Calculated properties

formula; space group; theory; cell volume per atom [A^3/atom]
Sr2CuFeO6; Fm-3m; r2SCAN; 11.1